Compound  Symmetry  System  Functional  Remark  Result
ordered ScSb0.5P0.5  P63/mmc  -  HSE06 hybrid DFT  -  mean density of states in a window of roughly ±0.2 eV centred on EF 0.171 states/eV per atom; Voigt–Reuss–Hill shear modulus 52.89 GPa; E_VRH 131.6 GPa; single-crystal elastic constant C11 135.4 GPa; single-crystal elastic constant C12 48.36 GPa; single-crystal elastic constant C13 64.13 GPa
CoPtSi4  R-3m  -  r2SCAN+SOC  -  mean density of states in a window of roughly ±0.2 eV centred on EF 0.182 states/eV per atom
MgLaNi2Bi2  P-3m1  -  DFT (PBEsol)  -  mean density of states in a window of roughly ±0.2 eV centred on EF 0.573 states/eV per atom
ZrTiFe4  F-43m  -  DFT (PBEsol)  doubtful  mean density of states in a window of roughly ±0.2 eV centred on EF 1.081 states/eV per atom; near-EF spin polarization -13.54 %; Voigt–Reuss–Hill shear modulus 74.95 GPa; E_VRH 196.4 GPa; single-crystal elastic constant C11 246.9 GPa; single-crystal elastic constant C12 135.4 GPa
MgWCl6  R-3  -  DFT (PBEsol)  -  mean density of states in a window of roughly ±0.2 eV centred on EF 1.236 states/eV per atom; Voigt–Reuss–Hill shear modulus 20.52 GPa; E_VRH 49.93 GPa; single-crystal elastic constant C11 50.61 GPa; single-crystal elastic constant C12 9.98 GPa; single-crystal elastic constant C13 21.04 GPa
Cu5AuIn2  I4/mmm  at the lattice parameters of Pd5AuIn2  DFT (PBEsol)  -  mean density of states in a window of roughly ±0.2 eV centred on EF 0.322 states/eV per atom
IrPtGe4  P4/mmm  -  LDA (VWN)  -  mean density of states in a window of roughly ±0.2 eV centred on EF 0.254 states/eV per atom
HfTaNb2C2  P3m1  on the lattice of TiTaNb2C2  DFT (PBEsol)  -  mean density of states in a window of roughly ±0.2 eV centred on EF 0.634 states/eV per atom; ħω_p (directional average) 3.270 eV; free-carrier plasma energy in the ab plane 3.416 eV; unscreened plasma frequency along c 2.958 eV; directionally averaged resistivity–mean free path product 15.08 10⁻¹⁶ Ω m²; basal-plane resistivity scaling figure of merit (ρ0λ) 14.05 10⁻¹⁶ Ω m²